{"formula": "TaZr", "sg": "#221", "xc": "GGA-PBE", "remark": "doubtful: it includes the strain energy of another functional's geometry", "formation energy [eV per atom]": 0.24}
{"formula": "InScN₂", "sg": "#156", "xc": "GGA-PBEsol", "remark": "doubtful: it includes the strain energy of another functional's geometry", "formation energy [eV per atom]": -0.96}